Computed values

compound  space group  functional  remark  maximum on-site magnetic moment [μB]  saturation magnetization [T]  abs((N_↑ − N_↓)/(N_↑ + N_↓)) at EF [%]  lowest energy among non-FM spin configurations, referenced to FM [meV per magnetic atom]
cubic SnCa₃Br₃  No. 221  r²SCAN  the magnetic order is undecided  0.09  0.01  14  2